DFT results

## the reaction SiI2CH3* → CH3* + SiI2* on Si-terminated tetragonal MoSi2(112)
harmonic transition-state theory on r²SCAN+rVV10//rev-vdW-DF2 results
remark: the same calculation in rev-vdW-DF2 missed its lab check on barriers; a pose with a barely broken bond is lower; only an estimate, as no saddle converged
log₁₀(k_−1/s⁻¹), reverse step, per site with θ = 1 for each reacting adsorbate, T = 300 °C: 0.9

## splitting of Mo(CO)2* into Mo(CO)* and CO* on the (321) face of molybdenum with preadsorbed nitrogen at 10.8 × 10¹⁴ cm⁻², periodic surface cell of 1.11 square nanometres
harmonic transition-state theory on rev-vdW-DF2 results
remark: this method missed its lab check on clean surfaces' barriers; the surface itself rearranges; the layer rearranges into a lower form than its reference; the layer has a lower arrangement that the search missed; the layer rearranges into a higher form than its reference, and a lower one may exist; the search may have missed a lower arrangement of the layer; only an estimate, as no saddle converged
log₁₀(k_−1/s⁻¹), reverse step, per site with θ = 1 for each reacting adsorbate, T = 300 °C: 1.2

## the reaction RuH(PF2)(PF3)* → RuH(PF3)* + PF2* on Ru(0001)
harmonic transition-state theory on r²SCAN+rVV10//rev-vdW-DF2 results
remark: the same calculation in rev-vdW-DF2 missed its lab check on barriers; a bond is so stretched that an adsorbate may be little more than its pieces; a ligand is bound by another atom than usual; the barrier may be too low, as DFT didn't follow the whole path; an earlier saddle may be higher
log₁₀(k_−1/s⁻¹), reverse step, per site with θ = 1 for each reacting adsorbate, T = 300 °C: 4.6